First-principles data

- Pt at the Σ3 (111)[1-10] symmetric tilt grain boundary in bcc Mo, one solute atom per 0.69 nm²: DFT (r2SCAN) (remark: not checked against measurements) energy change on moving the solute from a substitutional site in bulk Mo to its most stable site on either fracture surface -1.36 eV
- cobalt at the coincidence-lattice interface of molybdenum (110) with the nitrogen-terminated (111) face of TiN, 0.98 nm² of interface per solute atom, surface cell ratio 14:13, relative rotation 0.8°, residual TiN strain 0.2% / -2.7%: DFT (r2SCAN) (remark: not checked against measurements; an idealized interface, with no sites tried inside the TiN; the fracture surfaces are metastable) surface segregation energy E_seg^surf relative to substitution in bulk Mo, solute on the Mo fracture surface (negative if bound) -0.95 eV
- S at the coincidence-site interface formed by joining Mo(110) to Ti(0001), Γ = 1/1.05 atoms/nm², 15:14 interface supercell, twisted by 0.4°, Ti lattice strained 1.4% and -0.6%: DFT (r2SCAN) (remark: not checked against measurements; an idealized interface, with no sites tried inside the Ti; the partner has distorted; a lower, rearranged form isn't counted; the host has moments that may be an artifact) free-surface segregation energy E_seg (substitutional site in bulk Mo → Ti fracture surface, negative if bound) -5.05 eV
- Zr at the Mo(110)/β-Si₃N₄(0001) coincidence interface, 1.05 nm² of interface per solute atom, surface cell ratio 15:2, relative rotation 19.5°, residual Si₃N₄ strain 3.6% / 1.5%: DFT (r2SCAN) (remark: not checked against measurements; an idealized interface, with no sites tried inside the Si3N4; the fracture surfaces are metastable; the parted face has a broken bond, near which the guest sits; includes a transfer of charge that parted faces wouldn't have) free-surface segregation energy of a solute from a substitutional site in bulk Mo to the Si₃N₄ fracture surface (negative if bound) -3.52 eV